DFT results

| formula | symmetry | functional | bulk modulus K [GPa] |
|---|---|---|---|
| Sr₁₁CaCo₆Si₁₂O₄₂ | P1 | r2SCAN+U | 96 |
| Gd₂Te₄O₁₁ | C2/c | r2SCAN meta-GGA | 59 |
| TaNb₄Se₂S₂ | C2/m | DFT-LDA | 145 |
| In₂₈Ga₃AlO₄₈ | P-1 | r2SCAN meta-GGA | 173 |
| CaAg2Al3 | P6/mmm | r2SCAN meta-GGA | 81 |
| AgZn₇Ni₈O₁₆ | R-3m | r2SCAN+U | 198 |
| Sc₄BiS₂ | Cmcm | r2SCAN meta-GGA | 88 |
| Bi₃AlS₆ | Cmc2₁ | r2SCAN+rVV10 | 61 |
| K₂CuTaO₄ | P4/mmm | r2SCAN meta-GGA | 126 |
| CaHf₁₅O₃₁ | P1 | r2SCAN+rVV10 | 202 |
| Ta2Se | P4/nmm | r2SCAN+rVV10 | 87 |
| Ag2Au3 | P4/m | r2SCAN+rVV10 | 145 |
| CuAuS | Cmcm | r2SCAN meta-GGA | 69 |
| Si₂Te | Cmcm | r2SCAN+rVV10 | 38 |
| Cd₅OS₄ | I-4m2 | r2SCAN+rVV10 | 69 |
| La₃GaN | Pm-3m | r2SCAN meta-GGA | 70 |
| Ta₆W₃Re | P2₁/m | r2SCAN meta-GGA | 253 |
| ScNiRu | Imma | r2SCAN meta-GGA | 179 |
| Ga3AlO6 | P-1 | r2SCAN meta-GGA | 188 |
| Hf₁₅RuGe₁₆ | Cm | DFT (PBEsol) | 139 |
| Pt₃Ge₂ | Cmcm | DFT (PBEsol) | 192 |
| Cs₂UO₄ | I4/mmm | r2SCAN meta-GGA | 47 |
| Cs₂WO₄ | Pnma | r2SCAN meta-GGA | 21 |
| TaPt₂Be | P4/mmm | r2SCAN meta-GGA | 249 |